First-principles data

Q: What does DFT (PBEsol) give for Hf3P [I-4]?
A: The elastic constant C33 is 272.1 GPa, the elastic constant C44 is 75.89 GPa and the Poisson's ratio (Hill average) is 0.267.

Q: What does r2SCAN meta-GGA give for the (010) surface of CuGa2AsSe2 [Cmc21] (10.3 Å film)?
A: The calculated band gap is 1.10 eV.